Relaxed structures from a DFT study of interstitial Ta at the Frank partial of vacancy type in Si (Fd-3m)

They can include metastable forms and reference structures, such as a clean host or a free molecule. Learned potentials proposed many of the starting structures, and made any amorphous part.

The defect in the dipole's cell (Si616Ta, charge +1), relaxed in r2SCAN:
617
Lattice="21.269 -20.057 -2.2998 19.0102 20.057 1.6686 0 0 15.3992" pbc="T T T"
Si 31.864 -7.074 -0.556
Si 34.028 -6.041 -0.577
Si 34.024 -3.637 -0.589
Si 29.567 -3.23 -0.628
Si 36.264 -2.787 -0.609
Si 22.995 -13.388 -0.358
Si 23.025 -11.037 -0.365
Si 29.716 -10.607 -0.449
Si 25.253 -10.172 -0.396
Si 25.282 -7.816 -0.401
Si 20.746 -7.286 -0.359
Si 27.471 -6.829 -0.443
Si 20.739 -4.977 -0.357
Si 27.49 -4.462 -0.437
Si 22.944 -4.199 -0.368
Si 18.606 -1.133 -0.375
Si 18.439 -17.279 -0.327
Si 20.712 -16.524 -0.339
Si 20.739 -14.174 -0.335
Si 16.2 -13.292 -0.291
Si 16.208 -10.934 -0.286
Si 18.491 -10.327 -0.326
Si 18.505 -8.008 -0.336
Si 14.022 -6.871 -0.29
Si 14.039 -4.538 -0.329
Si 16.346 -4.165 -0.346
Si 22.783 -1.913 -0.297
Si 24.898 -1.072 -0.263
Si 11.763 -9.696 -0.184
Si 11.732 -7.311 -0.157
Si 24.777 1.211 -0.215
Si 27.039 1.377 -0.189
Si 7.356 -6.043 -0.077
Si 7.39 -3.628 -0.038
Si 9.661 -2.881 -0.045
Si 2.813 -0.381 0.048
Si 7.311 0.439 0.133
Si 9.548 -0.347 0.243
Si 30.362 0.286 1.118
Si 32.762 -0.359 1.211
Si 30.718 -3.934 1.323
Si 32.854 -2.83 1.319
Si 13.186 -1.363 1.272
Si 39.691 -0.381 1.312
Si 37.44 0.394 1.292
Si 30.719 -6.354 1.367
Si 15.465 -1.137 1.427
Si 33.021 3.723 1.384
Si 32.931 6.132 1.427
Si 26.369 -13.263 1.537
Si 26.395 -10.889 1.524
Si 28.577 -9.896 1.482
Si 28.609 -7.51 1.474
Si 24.131 -7.136 1.533
Si 24.136 -4.804 1.546
Si 26.331 -3.861 1.519
Si 15.438 1.128 1.524
Ta 28.427 2.458 1.54
Si 30.751 3.216 1.518
Si 28.553 7.412 1.517
Si 28.519 9.786 1.535
Si 21.861 -17.289 1.582
Si 24.119 -16.491 1.572
Si 17.32 -14.116 1.626
Si 24.14 -14.13 1.563
Si 19.598 -13.418 1.595
Si 19.626 -11.078 1.594
Si 21.881 -10.312 1.565
Si 15.119 -10.075 1.648
Si 21.903 -7.978 1.561
Si 15.114 -7.733 1.63
Si 17.405 -7.232 1.592
Si 17.426 -4.935 1.579
Si 19.645 -4.219 1.571
Si 12.968 -3.649 1.595
Si 19.622 -1.914 1.558
Si 26.155 -1.549 1.637
Si 21.767 -1.144 1.62
Si 17.545 1.95 1.596
Si 23.938 4.193 1.646
Si 26.233 4.602 1.608
Si 26.282 6.933 1.623
Si 21.799 10.363 1.65
Si 24.079 10.986 1.618
Si 24.093 13.347 1.628
Si 12.843 -10.613 1.727
Si 21.727 1.155 1.67
Si 17.361 4.228 1.673
Si 12.777 4.416 1.736
Si 19.56 5.008 1.66
Si 19.548 7.315 1.672
Si 14.992 7.806 1.711
Si 21.785 8.045 1.652
Si 15.023 10.166 1.716
Si 17.249 11.043 1.686
Si 17.277 13.396 1.686
Si 19.532 14.188 1.666
Si 19.559 16.538 1.674
Si 21.833 17.292 1.665
Si 8.411 -6.977 1.834
Si 10.659 -6.357 1.794
Si 10.663 -3.941 1.839
Si 23.876 1.925 1.756
Si 12.804 6.793 1.752
Si 10.569 10.582 1.766
Si 3.974 -3.55 1.914
Si 6.244 -2.798 1.904
Si 3.994 2.799 1.947
Si 10.695 3.142 1.931
Si 6.231 3.657 1.936
Si 6.24 6.05 1.909
Si 8.42 7.047 1.876
Si 6.192 -0.387 2.032
Si 3.954 0.407 1.984
Si 27.896 -0.007 2.13
Si 10.567 0.679 2.224
Si 29.785 -0.916 3.128
Si 12.61 -0.116 3.139
Si 34.019 0.405 3.134
Si 34.026 -3.641 3.23
Si 36.264 -2.788 3.229
Si 36.274 -0.393 3.186
Si 31.862 -7.071 3.296
Si 34.028 -6.043 3.259
Si 29.612 -3.301 3.299
Si 34.05 2.817 3.318
Si 36.315 3.575 3.278
Si 29.715 -10.607 3.402
Si 27.469 -6.829 3.413
Si 27.496 -4.464 3.435
Si 16.463 -1.896 3.372
Si 14.229 1.584 3.443
Si 31.871 7.058 3.38
Si 18.444 -17.279 3.526
Si 20.716 -16.525 3.511
Si 20.74 -14.175 3.515
Si 22.996 -13.388 3.491
Si 23.025 -11.037 3.485
Si 18.488 -10.332 3.525
Si 25.253 -10.173 3.454
Si 18.505 -8.012 3.514
Si 25.283 -7.817 3.453
Si 20.747 -7.287 3.49
Si 20.744 -4.978 3.491
Si 14.04 -4.536 3.521
Si 16.347 -4.164 3.503
Si 22.949 -4.201 3.479
Si 22.818 -1.915 3.53
Si 18.607 -1.133 3.471
Si 18.558 1.167 3.52
Si 29.706 4.176 3.462
Si 29.597 6.541 3.463
Si 25.175 7.786 3.549
Si 25.172 10.132 3.536
Si 27.441 10.698 3.481
Si 16.19 -13.311 3.56
Si 16.204 -10.947 3.564
Si 14.023 -6.869 3.561
Si 24.943 -1.08 3.572
Si 20.702 1.94 3.579
Si 27.374 3.717 3.575
Si 13.977 3.867 3.636
Si 20.655 4.245 3.58
Si 16.165 4.821 3.608
Si 22.87 4.972 3.574
Si 16.16 7.148 3.628
Si 22.888 7.269 3.573
Si 18.385 7.998 3.602
Si 18.402 10.33 3.606
Si 13.88 10.885 3.646
Si 20.654 11.102 3.581
Si 13.904 13.263 3.638
Si 20.68 13.441 3.585
Si 16.13 14.138 3.614
Si 22.957 14.144 3.562
Si 16.147 16.502 3.609
Si 18.406 17.3 3.601
Si 11.762 -9.692 3.671
Si 11.733 -7.308 3.695
Si 24.955 1.191 3.671
Si 11.668 7.485 3.689
Si 11.705 9.872 3.686
Si 7.355 -6.041 3.776
Si 7.39 -3.626 3.813
Si 9.66 -2.88 3.806
Si 9.549 3.888 3.85
Si 9.561 6.317 3.8
Si 2.814 -0.381 3.897
Si 0.565 0.392 3.874
Si 27.256 1.378 3.907
Si 7.366 2.874 3.864
Si 7.31 0.439 3.983
Si 9.546 -0.347 4.093
Si 30.769 0.322 4.98
Si 13.184 -1.363 5.12
Si 32.993 -0.435 5.082
Si 37.431 0.393 5.128
Si 30.738 -6.376 5.245
Si 30.77 -3.969 5.216
Si 32.92 -2.88 5.175
Si 39.685 -0.379 5.153
Si 32.905 3.668 5.249
Si 28.578 -9.895 5.335
Si 28.614 -7.509 5.329
Si 15.462 -1.136 5.274
Si 30.645 2.907 5.26
Si 32.925 6.09 5.278
Si 21.862 -17.288 5.433
Si 24.12 -16.491 5.423
Si 24.14 -14.129 5.413
Si 19.598 -13.42 5.445
Si 26.369 -13.262 5.388
Si 19.625 -11.081 5.444
Si 26.396 -10.888 5.375
Si 21.879 -10.315 5.415
Si 21.899 -7.982 5.411
Si 17.402 -7.236 5.441
Si 24.126 -7.141 5.385
Si 17.424 -4.938 5.427
Si 24.126 -4.813 5.399
Si 19.644 -4.222 5.417
Si 26.315 -3.871 5.377
Si 12.967 -3.648 5.444
Si 19.635 -1.917 5.396
Si 21.784 -1.148 5.448
Si 15.44 1.128 5.371
Si 17.549 1.951 5.44
Si 28.538 7.428 5.403
Si 28.515 9.797 5.403
Si 17.322 -14.12 5.475
Si 15.113 -10.086 5.496
Si 15.111 -7.741 5.479
Si 26.102 -1.574 5.524
Si 21.742 1.153 5.496
Si 17.362 4.228 5.521
Si 23.947 4.186 5.492
Si 26.248 4.582 5.495
Si 19.562 5.009 5.509
Si 26.265 6.922 5.466
Si 19.549 7.315 5.521
Si 21.786 8.045 5.502
Si 21.799 10.363 5.5
Si 17.249 11.044 5.535
Si 24.079 10.987 5.47
Si 24.093 13.349 5.479
Si 17.277 13.397 5.534
Si 19.532 14.189 5.514
Si 19.559 16.539 5.522
Si 21.832 17.293 5.514
Si 12.838 -10.633 5.574
Si 10.657 -6.357 5.645
Si 23.895 1.911 5.575
Si 12.776 4.417 5.585
Si 12.803 6.794 5.601
Si 14.991 7.807 5.56
Si 15.022 10.166 5.564
Si 10.568 10.584 5.618
Si 8.41 -6.975 5.69
Si 10.662 -3.94 5.689
Si 8.42 7.047 5.727
Si 3.973 -3.548 5.764
Si 6.244 -2.797 5.754
Si 3.953 0.407 5.834
Si 3.994 2.799 5.797
Si 10.694 3.142 5.781
Si 6.23 3.657 5.786
Si 6.24 6.05 5.76
Si 6.192 -0.386 5.883
Si 27.743 0.095 5.886
Si 10.566 0.678 6.074
Si 29.747 -0.71 6.844
Si 12.609 -0.118 6.988
Si 34.1 0.403 7.023
Si 34.041 -6.058 7.119
Si 34.054 -3.661 7.1
Si 29.605 -3.18 7.102
Si 36.284 -2.792 7.088
Si 36.327 -0.397 7.061
Si 34.048 2.818 7.147
Si 36.311 3.572 7.127
Si 31.876 -7.088 7.163
Si 16.465 -1.898 7.214
Si 29.636 3.98 7.215
Si 31.872 7.035 7.218
Si 22.997 -13.385 7.342
Si 23.027 -11.034 7.335
Si 29.717 -10.609 7.254
Si 25.257 -10.165 7.304
Si 25.289 -7.807 7.303
Si 20.737 -7.298 7.34
Si 27.48 -6.809 7.263
Si 20.729 -4.992 7.341
Si 27.514 -4.432 7.277
Si 22.93 -4.218 7.329
Si 18.609 -1.135 7.308
Si 14.227 1.583 7.288
Si 29.63 6.408 7.263
Si 27.439 10.701 7.34
Si 18.444 -17.277 7.376
Si 20.715 -16.523 7.362
Si 20.741 -14.173 7.365
Si 16.186 -13.318 7.408
Si 16.199 -10.956 7.412
Si 18.482 -10.339 7.374
Si 18.497 -8.021 7.363
Si 14.02 -6.875 7.409
Si 14.038 -4.541 7.37
Si 16.344 -4.166 7.35
Si 22.768 -1.937 7.385
Si 24.878 -1.117 7.439
Si 18.566 1.165 7.36
Si 20.713 1.936 7.412
Si 27.336 3.663 7.404
Si 20.659 4.241 7.426
Si 22.875 4.965 7.422
Si 22.887 7.264 7.423
Si 25.173 7.778 7.399
Si 18.384 7.998 7.45
Si 25.172 10.125 7.387
Si 20.653 11.103 7.429
Si 20.679 13.442 7.434
Si 22.955 14.146 7.411
Si 18.405 17.3 7.448
Si 11.76 -9.705 7.515
Si 11.73 -7.317 7.542
Si 24.856 1.149 7.539
Si 13.978 3.866 7.484
Si 16.165 4.821 7.456
Si 16.159 7.148 7.476
Si 11.669 7.485 7.54
Si 11.705 9.873 7.537
Si 18.401 10.331 7.454
Si 13.88 10.887 7.494
Si 13.903 13.266 7.482
Si 16.13 14.138 7.461
Si 16.146 16.502 7.454
Si 7.353 -6.038 7.627
Si 7.388 -3.624 7.664
Si 9.66 -2.88 7.656
Si 2.809 -0.381 7.745
Si 0.558 0.392 7.722
Si 27.133 1.374 7.721
Si 7.366 2.874 7.714
Si 9.55 3.888 7.7
Si 9.562 6.317 7.65
Si 7.309 0.439 7.834
Si 9.547 -0.347 7.944
Si 30.746 0.349 8.815
Si 32.976 -0.435 8.915
Si 30.742 -3.908 9.036
Si 32.916 -2.874 9.02
Si 13.191 -1.364 8.97
Si 39.701 -0.38 9.016
Si 37.456 0.395 9
Si 30.726 -6.34 9.077
Si 15.471 -1.137 9.122
Si 30.631 2.898 9.099
Si 32.895 3.656 9.082
Si 32.923 6.077 9.122
Si 26.37 -13.261 9.237
Si 26.397 -10.885 9.224
Si 28.579 -9.891 9.183
Si 28.617 -7.503 9.175
Si 24.122 -7.144 9.233
Si 24.12 -4.818 9.244
Si 26.31 -3.875 9.22
Si 19.605 -1.922 9.247
Si 15.438 1.128 9.213
Si 28.557 7.358 9.211
Si 28.523 9.75 9.234
Si 21.863 -17.288 9.283
Si 24.121 -16.49 9.273
Si 17.317 -14.124 9.324
Si 24.141 -14.128 9.263
Si 19.595 -13.423 9.295
Si 19.622 -11.084 9.294
Si 21.876 -10.318 9.264
Si 15.108 -10.092 9.345
Si 21.895 -7.986 9.26
Si 15.105 -7.747 9.328
Si 17.395 -7.242 9.29
Si 17.416 -4.944 9.277
Si 19.633 -4.228 9.267
Si 12.967 -3.65 9.293
Si 21.746 -1.152 9.299
Si 17.545 1.95 9.277
Si 23.952 4.183 9.343
Si 26.255 4.568 9.318
Si 26.27 6.904 9.311
Si 21.782 8.045 9.348
Si 21.797 10.364 9.348
Si 24.077 10.986 9.317
Si 24.092 13.348 9.328
Si 12.834 -10.64 9.421
Si 26.072 -1.586 9.373
Si 21.701 1.148 9.355
Si 23.844 1.912 9.437
Si 17.361 4.228 9.368
Si 12.778 4.415 9.434
Si 19.56 5.008 9.354
Si 19.546 7.315 9.369
Si 14.992 7.806 9.41
Si 15.023 10.167 9.413
Si 17.249 11.044 9.385
Si 17.277 13.397 9.383
Si 19.531 14.189 9.364
Si 19.558 16.539 9.371
Si 21.831 17.293 9.364
Si 8.412 -6.986 9.531
Si 10.658 -6.361 9.491
Si 10.663 -3.942 9.537
Si 12.805 6.791 9.45
Si 10.574 10.573 9.477
Si 3.972 -3.549 9.615
Si 6.242 -2.796 9.604
Si 3.994 2.8 9.647
Si 10.696 3.141 9.63
Si 6.23 3.657 9.636
Si 6.24 6.05 9.61
Si 8.42 7.046 9.577
Si 6.188 -0.385 9.733
Si 27.694 0.107 9.693
Si 3.947 0.407 9.684
Si 10.571 0.677 9.924
Si 29.715 -0.686 10.671
Si 12.616 -0.116 10.837
Si 34.048 -3.658 10.947
Si 29.59 -3.161 10.948
Si 36.279 -2.791 10.937
Si 36.308 -0.396 10.911
Si 34.071 0.399 10.87
Si 31.87 -7.077 10.993
Si 34.038 -6.055 10.966
Si 34.032 2.815 10.989
Si 36.301 3.569 10.974
Si 29.717 -10.609 11.1
Si 27.481 -6.809 11.11
Si 27.508 -4.432 11.12
Si 16.462 -1.9 11.071
Si 14.238 1.583 11.14
Si 29.636 3.969 11.073
Si 29.626 6.395 11.113
Si 31.867 7.027 11.061
Si 18.441 -17.278 11.22
Si 20.714 -16.525 11.21
Si 20.74 -14.174 11.215
Si 22.996 -13.386 11.191
Si 23.027 -11.034 11.184
Si 18.478 -10.342 11.223
Si 25.256 -10.165 11.153
Si 18.493 -8.024 11.212
Si 25.288 -7.807 11.15
Si 20.732 -7.303 11.188
Si 20.722 -4.997 11.189
Si 14.036 -4.542 11.22
Si 16.342 -4.168 11.202
Si 22.921 -4.224 11.175
Si 22.732 -1.946 11.231
Si 18.606 -1.136 11.17
Si 18.53 1.163 11.21
Si 27.336 3.643 11.229
Si 25.171 7.782 11.232
Si 25.172 10.127 11.232
Si 27.444 10.683 11.171
Si 16.181 -13.32 11.257
Si 16.195 -10.958 11.262
Si 14.018 -6.876 11.258
Si 24.834 -1.127 11.271
Si 20.666 1.939 11.257
Si 13.979 3.865 11.334
Si 20.649 4.244 11.275
Si 16.166 4.82 11.306
Si 22.865 4.971 11.258
Si 16.16 7.148 11.327
Si 22.885 7.268 11.268
Si 18.385 7.997 11.301
Si 18.401 10.33 11.305
Si 13.884 10.88 11.347
Si 20.653 11.102 11.28
Si 13.913 13.257 11.34
Si 20.678 13.441 11.285
Si 16.136 14.135 11.315
Si 22.955 14.144 11.262
Si 16.157 16.498 11.312
Si 18.412 17.3 11.303
Si 11.757 -9.706 11.361
Si 11.728 -7.318 11.391
Si 24.828 1.139 11.382
Si 11.672 7.477 11.391
Si 11.712 9.861 11.39
Si 7.356 -6.044 11.47
Si 7.389 -3.628 11.51
Si 9.661 -2.881 11.504
Si 27.104 1.357 11.546
Si 9.55 3.886 11.55
Si 9.563 6.314 11.5
Si 2.812 -0.381 11.602
Si 0.562 0.392 11.583
Si 7.367 2.873 11.564
Si 7.31 0.439 11.682
Si 9.547 -0.347 11.791
Si 30.702 0.323 12.686
Si 13.187 -1.363 12.82
Si 32.947 -0.434 12.767
Si 30.729 -6.353 12.914
Si 30.743 -3.932 12.865
Si 32.907 -2.876 12.868
Si 39.683 -0.379 12.87
Si 37.427 0.393 12.857
Si 32.884 3.658 12.925
Si 28.579 -9.894 13.03
Si 28.616 -7.508 13.02
Si 15.466 -1.137 12.976
Si 30.621 2.885 12.971
Si 32.914 6.078 12.969
Si 21.861 -17.288 13.132
Si 24.119 -16.491 13.122
Si 24.14 -14.129 13.113
Si 19.595 -13.422 13.144
Si 26.37 -13.262 13.086
Si 19.622 -11.083 13.142
Si 26.397 -10.887 13.072
Si 21.875 -10.319 13.114
Si 21.892 -7.988 13.109
Si 17.397 -7.241 13.141
Si 24.117 -7.151 13.081
Si 17.417 -4.943 13.128
Si 24.109 -4.825 13.09
Si 19.637 -4.227 13.119
Si 26.295 -3.895 13.062
Si 12.968 -3.649 13.143
Si 19.615 -1.922 13.109
Si 15.441 1.128 13.074
Si 17.549 1.95 13.145
Si 26.225 4.584 13.094
Si 28.549 7.373 13.05
Si 28.517 9.759 13.08
Si 17.316 -14.119 13.173
Si 15.107 -10.09 13.194
Si 15.105 -7.745 13.178
Si 26.024 -1.613 13.192
Si 21.759 -1.151 13.166
Si 21.652 1.147 13.193
Si 23.778 1.923 13.244
Si 17.36 4.228 13.22
Si 23.924 4.192 13.189
Si 19.559 5.008 13.207
Si 26.263 6.923 13.153
Si 19.548 7.314 13.221
Si 21.786 8.043 13.2
Si 21.799 10.362 13.199
Si 17.25 11.043 13.237
Si 24.08 10.982 13.167
Si 24.093 13.346 13.178
Si 17.278 13.396 13.238
Si 19.532 14.188 13.217
Si 19.559 16.539 13.226
Si 21.832 17.293 13.217
Si 12.829 -10.636 13.27
Si 10.658 -6.36 13.341
Si 12.779 4.413 13.285
Si 12.807 6.788 13.303
Si 14.993 7.805 13.262
Si 15.023 10.166 13.268
Si 10.571 10.579 13.315
Si 8.411 -6.981 13.38
Si 10.663 -3.942 13.388
Si 8.421 7.046 13.425
Si 3.974 -3.55 13.464
Si 6.245 -2.799 13.453
Si 27.676 0.019 13.464
Si 3.955 0.407 13.535
Si 3.995 2.799 13.497
Si 10.695 3.14 13.481
Si 6.231 3.657 13.486
Si 6.241 6.05 13.459
Si 6.194 -0.387 13.582
Si 10.568 0.677 13.773
Si 29.633 -0.806 14.492
Si 12.611 -0.117 14.688
Si 34.014 0.402 14.741
Si 36.271 -0.393 14.775
Si 34.044 2.814 14.811
Si 36.309 3.572 14.82
Si 16.462 -1.897 14.922
Si 29.642 4.023 14.911
Si 31.856 7.029 14.907
Si 14.23 1.582 14.993
Si 27.275 3.797 15.045
Si 29.596 6.44 14.97
Si 27.442 10.691 15.019
Si 18.554 1.166 15.077
Si 20.698 1.938 15.137
Si 20.65 4.244 15.129
Si 22.865 4.97 15.121
Si 22.889 7.268 15.123
Si 25.178 7.773 15.093
Si 25.173 10.123 15.086
Si 20.655 11.101 15.13
Si 20.68 13.44 15.135
Si 22.957 14.144 15.111
Si 13.979 3.865 15.186
Si 16.166 4.819 15.157
Si 16.161 7.146 15.178
Si 11.67 7.483 15.238
Si 18.386 7.997 15.152
Si 11.707 9.871 15.236
Si 18.402 10.329 15.156
Si 13.88 10.887 15.199
Si 13.903 13.267 15.194
Si 16.13 14.138 15.166
Si 16.147 16.502 15.165
Si 18.405 17.301 15.154
Si 9.562 6.316 15.349
Si 0.564 0.392 15.427
Si 7.367 2.873 15.414
Si 9.55 3.887 15.399
